Ca5Au2 intermetallic (C2/c), (111)-oriented surface
functional: r2SCAN
surface energy: 0.60 J/m2

scandium titanium nitride ScTi2N3 (P-3m1)
functional: r2SCAN, harmonic
lowest optical phonon at Γ (negative if imaginary) by r2SCAN: 188 cm⁻¹
highest phonon at Γ without the LO shift by r2SCAN: 588 cm⁻¹
lowest phonon among the waves that double the cell (negative if imaginary) by r2SCAN: 125 cm⁻¹
most imaginary phonon (negative, or 0 if there is none) by r2SCAN: 0 cm⁻¹
top of the phonon spectrum by r2SCAN: 644 cm⁻¹
mean phonon frequency by r2SCAN: 398 cm⁻¹

manganese tin oxide Mn2Sn3O8 (P6_3mc)
functional: r2SCAN+U
shear modulus: 49 GPa
Young's modulus: 130 GPa

tantalum iridium silicide TaIrSi (Pnma)
functional: r2SCAN
net moment: 0.00 μB/atom

corundum-type Mg4Ta2O9
functional: r2SCAN
depth of the self-trapped hole's level: 2.25 eV
hole self-trapping energy: 0.86 eV

dysprosium indium germanide Dy2InGe2 (P4/mbm), (221)-oriented surface
functional: r2SCAN
surface energy: 0.98 J/m2

Au5Ga2 (C2/c)
functional: r2SCAN
net moment: 0.00 μB/atom

Ag5Hg4P8Cl5 (001) (C2/m)
functional: r2SCAN+rVV10
semilocal electron affinity: 4.88 eV
semilocal ionisation energy: 6.25 eV